marcasite-type RuSb2 (Pnnm), +2% biaxial strain in the (001) plane, other dimensions held | PET-OMat-S+D3(BJ) (machine-learned potential) | frequency of the lowest Γ-point optical mode (negative values denote imaginary frequencies) 88.05 cm⁻¹
WMo2 (Fmmm), +1.5% biaxial strain in the (001) plane, other dimensions held | EAM (force field) (remark: without LO-TO splitting) | highest-frequency Γ mode without LO–TO splitting 247 cm⁻¹
ordered GaP<sub>0.75</sub>As<sub>0.25</sub> (P3m1) | PET-MAD-S 1.6 (machine-learned potential) | formation energy from the elements -0.48 eV/atom
LaB<sub>12</sub>Pb (P4/mmm), (001) plane strained biaxially by +2%, remaining dimensions unchanged | PBE | density of states N(E) averaged over approximately E<sub>F</sub> ± 0.4 eV 0.089 states/eV per atom
CoFe (C2/m) | PBE | formation energy from the elements -0.03 eV/atom
tetragonal Pb2RuSnO6 (I4/m, No. 87) | PBEsol | average volume per atom 12.9 Å³ per atom
monoclinic Sn4SSeTe6 (Pm) | WC | density of states N(E) averaged over approximately E<sub>F</sub> ± 0.4 eV 0.545 states/eV per atom
ZrSnO<sub>4</sub> (C2), (001) biaxial strain, ε = +0.5% | PBEsol | calculated bandgap 2.64 eV
LaAlS<sub>3</sub> (I-4m2) | PBEsol (remark: without LO-TO splitting) | highest-frequency Γ mode without LO–TO splitting 409 cm⁻¹
MgCu<sub>2</sub>ZnO<sub>4</sub> (P3m1) | PBE | average volume per atom 12.1 Å³ per atom
TaNb4VN6 (P4/mmm), at 10 GPa | PBEsol | relative volume change -2.798 %
trigonal WVS2Se2 (P3m1, No. 156) | revTPSS | net magnetic moment μ 0.14 μB/atom